According to transition-state theory on ωB97M-V//r²SCAN+rVV10, the reaction [C5H7O2]* + HfCpCl3 → Cl* + [C5H7O2]Hf(C5H5)Cl2* (HfCpCl3 = trichloro(cyclopentadienyl)hafnium) at a full inhibitor layer of acetylacetone (enol) (bound by Hacac + OH* → C5H7O2* + H2O; 3.3 per nm²) on a-HfO2 with a surface OH coverage of 6.7 per nm² (1.19 nm² periodic slab, gas held at 10 Pa) (remark: not checked against measurements; from a constrained structure, not a true saddle; one patch of a glass that a learned potential made; the true top may be higher; with estimated vibrations) has a Arrhenius activation energy of the reaction from the adsorbed state (250 °C) of 1.21 eV, a log10 of the rate constant of the reaction from the adsorbed state in s⁻¹ (250 °C) of 0.3 and a log10 of the forward rate per site in s⁻¹, ignoring the reverse reaction (250 °C) of -7.9.